{"compound": "aluminium monoxide", "space_group": "Imm2, No. 44", "system": "-3% (010) biaxial strain", "method": "DFT-HSE06", "distance from aluminum to the furthest atom in its first coordination sphere [Å]": 1.788, "relative change in the (010) interplanar spacing [%]": 2.497}
{"compound": "intermetallic TaNb2Ni2Al7", "space_group": "Cm, No. 8", "system": "[010] axis strained uniaxially by -3%", "method": "DFT-r2SCAN", "distance from aluminum to the furthest atom in its first coordination sphere [Å]": 3.024, "average Poisson strain [%]": 0.655}
{"compound": "intermetallic Ta3WAl12", "space_group": "Immm, No. 71", "system": "+3% (001) biaxial strain", "method": "DFT-r2SCAN", "distance from aluminum to the furthest atom in its first coordination sphere [Å]": 2.923, "relative change in the (001) interplanar spacing [%]": -0.851}
{"compound": "GaAl5As6", "space_group": "Pmm2", "system": "at 2 GPa", "method": "DFT-PBEsol", "distance from aluminum to the furthest atom in its first coordination sphere [Å]": 2.440, "volumetric change [%]": -2.591}
{"compound": "Al3B4P5As2", "space_group": "Imm2, No. 44", "system": "+1.5% (010) biaxial strain", "method": "DFT-r2SCAN", "distance from aluminum to the furthest atom in its first coordination sphere [Å]": 2.403, "relative change in the (010) interplanar spacing [%]": -0.578}
{"compound": "Lu2AlNbO7 (lutetium aluminum niobium oxide)", "space_group": "Cm, No. 8", "system": "+0.8% (001) biaxial strain", "method": "DFT-r2SCAN", "distance from aluminum to the furthest atom in its first coordination sphere [Å]": 1.808, "relative change in the (001) interplanar spacing [%]": -0.862}
{"compound": "intermetallic NbMoCu3Al3", "space_group": "Pmm2, No. 25", "system": "[001] axis strained uniaxially by +1.2%", "method": "DFT-r2SCAN", "distance from aluminum to the furthest atom in its first coordination sphere [Å]": 3.039, "average Poisson strain [%]": -0.392}